DFT results

crystal; space group; case; functional; remark; substitution energy [eV]
ZrAgZn2; P4/mmm, no. 123; copper substituting for zinc, site fraction 1/16; HSE; -; 0.45
Zn2SiO4; I-42d; Nb substituting for Si, 1 in 4; r2SCAN+rVV10; doubtful: a missing or small moment may come from starting with too little spin, or none; 2.68
YbHg2; P6/mmm, no. 191; scandium substituting for ytterbium, site fraction 1/12; GGA-PBEsol; -; 0.45
chalcopyrite CdSiP2; -; tantalum substituting for cadmium, site fraction 1/10; r2SCAN+rVV10; -; 2.04
Cu2Sn; P4/nmm, no. 129; indium substituting for tin, site fraction 1/8; HSE; doubtful: it includes the strain energy of another functional's geometry; 0.06
Sr2IrAuC; P4/mmm; Ba substituting for Sr, 1 in 12; MS0; doubtful: it includes the strain energy of another functional's geometry; 0.17
2H-MoSe2; P63/mmc, no. 194; sodium substituting for molybdenum, site fraction 1/8; GGA-PBEsol; doubtful: it includes the strain energy of another functional's geometry; 4.44
Ta3Nb2TiC6; P-1, no. 2; boron substituting for carbon (next to 2 Nb, 3 Ta and 1 Ti), site fraction 1/12; GGA-PBEsol; -; 0.23